Crystal & Symmetry & Case & Functional & Substitution energy [eV] \\
\hline
CdMg$_{3}$Li$_{4}$ & R$\bar{3}$m & indium replacing magnesium (8-fold site), 1 in 12 & r2SCAN meta-GGA & -1.0 \\